DFT results

With r2SCAN+rVV10//rev-vdW-DF2, we obtain for the reaction CH3CH2CH3* → CH3CH2CH2* + H* on Al-terminated Al3Ti(110) (remark: not checked against measurements) a reaction energy for separately adsorbed reactants and products of 0.58 eV.
With r2SCAN+rVV10, we obtain for one H2 molecule in amorphous SiC:H dielectric whose H atomic fraction is 42% (represented by Si$_{40}$C$_{44}$H$_{60}$) (one cell, at the bottleneck, ring composition Si9C9, d(center–nearest atom, pristine glass) = 1.65 Å, contact d$_{min}$ = 1.85 Å (H···H)) (remark: the glass is a bond-switching model) a jump length across the barrier of 4.8 Å, a maximum host-atom displacement between the endpoints of the migration step of 1.7 Å, a ΔE‡ for that one hop from the shallower to the deeper site (coarser settings) of 0.64 eV and a single-jump E$_{a}$ from the more stable side (coarser settings) of 0.93 eV.
With ωB97M-V//ωB97X-D3(BJ), we obtain for the gas-phase ligand-exchange reaction Al(CH$_{3}$)$_{2}$Cl + SiCl$_{4}$ → Al(CH$_{3}$)Cl$_{2}$ + SiCl$_{3}$CH$_{3}$ (remark: not checked against measurements) a H(products) − H(reactants) at 298 K of -86.3 kJ mol⁻¹, a molar Gibbs energy change on reaction at 100 °C and a pressure of 1 bar of -88.4 kJ mol⁻¹, a molar Gibbs energy change on reaction at 200 °C and a pressure of 1 bar of -89.3 kJ mol⁻¹, a molar Gibbs energy change on reaction at 300 °C and a pressure of 1 bar of -90.2 kJ mol⁻¹ and a molar Gibbs energy change on reaction at 400 °C and a pressure of 1 bar of -91.1 kJ mol⁻¹.
Calculations on B$_{4}$Ta$_{3}$ in Immm, #71 (crystal structure from r²SCAN, cell edges a, b, c in order of increasing length) with PBEsol + Boltzmann transport with a constant mean free path (remark: not checked against measurements) yield an orbital contribution to the transverse MR ratio (3-axis avg., B·λ = 100 T·nm) of 1.7 %, an orbital contribution to the transverse MR ratio (3-axis avg., B·λ = 1000 T·nm) of 40 %, a longitudinal orbital MR (three-axis average, field × mean free path = 100 T nm) of 0.95 % and a longitudinal orbital MR (three-axis average, field × mean free path = 1000 T nm) of 18 %.
Calculations on an O atom (bonded to 1 In, 2 Ga and 1 Zn; 3.75 Å from the defect) at interstitial H (charge -1; as a hydroxyl; nearest metals Ga at 2.2 Å, In at 2.6 Å, In at 2.6 Å, Zn at 2.9 Å and In at 3.4 Å) in InGaZnO$_{4}$ quenched into the amorphous state at 270 K ps⁻¹ with HSE06 on r2SCAN geometries (remark: such values missed their lab check; a learned potential made the glass; it may ionize in a larger cell; metals trap two of the electrons, and in HSE06 such forms are almost never as stable as charge +1) yield a ¹⁷O QCC (C_Q) of -1.75 MHz.
Calculations on the gas-phase dissociative ionization e⁻ + Si(OH)(OEt) → Si(OEt)⁺ + OH + 2 e⁻ with ωB97M-V//ωB97X-D3(BJ) (remark: not checked against measurements) yield a reaction threshold energy from thermochemistry at 0 K of 11.29 eV.
Calculations on interstitial C in diamond-cubic Ge in Fd-3m (net spin 0 μB at charge 0 and 1 μB at charge -1) with DFT-r2SCAN (remark: the spin is unsure; such values missed their lab check) yield a relaxation energy in charge state -1, from the equilibrium geometry of charge state 0 of 0.20 eV.
Calculations on P42/nmc-phase Hf$_{0.5}$Zr$_{0.5}$O$_{2}$ with 6.25% Gd and 3.12% Ti cation substitution, compensated by vacancies on 1.56% of the O sites (relaxed lattice parameters and positions (zero stress), one Zr$_{15}$Hf$_{14}$Gd$_{2}$TiO$_{63}$ SQS, no configurational averaging) with r2SCAN+rVV10 yield a mean atomic charge of Gd from Bader analysis of 2.22 e, a mean atomic charge of Hf from Bader analysis of 2.74 e, a mean atomic charge of Zr from Bader analysis of 2.69 e, a mean atomic charge of Ti from Bader analysis of 2.32 e and a mean atomic charge of O from Bader analysis of -1.36 e.
With transition-state theory on r2SCAN+rVV10, we obtain for the reaction [C4H10O3Si]H* + Ru(EtCp)2 → [C4H10O3Si]Ru(EtCp)* + EtCpH (Ru(EtCp)2 = bis(ethylcyclopentadienyl)ruthenium) at a full inhibitor layer of butyltrihydroxysilane (bound by Si(nBu)(OH)3 → SiC4H11O3* + ½ H2; 5.6 per nm²) on clean (100) surface of TiN (1.78 nm² surface unit cell, gas-phase pressure of 10 Pa) (remark: not checked against measurements; from a constrained structure, not a true saddle; with estimated vibrations) a lg of the reactive collision probability at the surface at 250 °C of -84.1.
Calculations on W on Hf's site next to a vacancy of Hf in monoclinic HfO2 in P21/c (charge -2) with DFT-r2SCAN yield a Bader charge of one O atom 1.2 Å from the defect center of -1.03 e, a Bader charge of one O atom 1.4 Å from the defect center of -1.01 e, a Bader charge of one O atom 2.4 Å from the defect center of -1.19 e, a Bader charge of one O atom 2.6 Å from the defect center of -1.19 e, a Bader charge of one O atom 2.7 Å from the defect center of -1.34 e and a Bader charge of one O atom 2.8 Å from the defect center of -1.27 e.
With ωB97M-V//r2SCAN+rVV10, we obtain for the reaction Ru(tmm)(CO)3 → Ru(tmm)(CO)2* + CO (Ru(tmm)(CO)3 = tricarbonyl(trimethylenemethane)ruthenium) at a full inhibitor layer of butylamine (bound by BuNH2 → C4H11N*; 1.7 per nm²), less one molecule per cell, on amorphous Si$_{3}$N$_{4}$ with surface densities of 4.3 NH$_{2}$ and 4.3 NH per nm² (1.16 nm² supercell) (remark: not checked against measurements; a lower path may exist; an unconfirmed saddle; its edge-sharing tetrahedra may be unusually reactive; one patch of a glass that a learned potential made; other bonds change too; the slab has a lower form; the top may be a constrained point on the way into the layer) an apparent activation energy relative to the separated reactants of 0.76 eV, an activation barrier from the adsorbed state of 1.57 eV and a transition-state energy difference between the inhibited and uninhibited surfaces (inhibited − uninhibited, each at its best site) of -0.09 eV.
With DD-PBE0 on r2SCAN geometries, we obtain for an interstitial Cu atom in densified a-SiO$_{2}$ (net charge +1, mean of the cells) (remark: not checked against measurements; the glass is a bond-switching model) an activation barrier for moving 10 Å from the ground-state site of 0.57 eV.
With PBEsol on HSE06 geometries, we obtain for Co on Si's site in diamond cubic Si in Fd-3m (charge -1, spin 1, about Cs symmetry, nucleus: Si with 1 Co at 2.33 Å and 3 Si at 2.34 to 2.37 Å, 2.33 Å from the atom with the most spin) (remark: rough, as it's sensitive to the k-mesh; the isotropic part lacks core polarization) a ²⁹Si isotropic hyperfine coupling constant of 7.85 MHz and a ²⁹Si anisotropic hyperfine parameter b (with A∥ = a + 2b) of -1.14 MHz.
With scalar-relativistic r2SCAN, we obtain for a neutral P atom interacting with a neutral Ba atom in vacuum (lowest state found, repulsive part of V(R), classical collision of moving P with stationary Ba, lab-frame projectile energy) (remark: not checked against measurements) a nuclear stopping cross section at 123 eV of 173 eV Å², a nuclear stopping cross section at 368 eV of 303 eV Å², a nuclear stopping cross section at 1226 eV of 490 eV Å² and a nuclear stopping cross section at 3677 eV of 700 eV Å².
With DFT-r2SCAN, we obtain for an In atom (bonded to 6 O; 3.41 Å from the defect) at interstitial H (charge -1; as a hydroxyl; nearest metals Zn at 2.3 Å, In at 2.5 Å, In at 2.8 Å, Zn at 2.8 Å and Ga at 3.1 Å) in a-InGaZnO (In:Ga:Zn = 1:1:2) (remark: such values missed their lab check, which had only other elements; a learned potential made the glass; it may ionize in a larger cell; metals trap two of the electrons, and in HSE06 such forms are almost never as stable as charge +1; includes a lasting rearrangement of the glass) a C_Q (e²qQ/h) of ¹¹⁵In of 146 MHz and a quadrupolar asymmetry of 0.63.
With binary-encounter-Bethe (BEB) theory on Hartree-Fock orbitals with an ωB97M-V threshold, we obtain for gaseous InMeF2 (name: difluoro(methyl)indium) (remark: not checked against measurements) a peak electron-impact TICS of 8.08 Å² and an energy of the electron-impact ionisation cross-section maximum of 104 eV.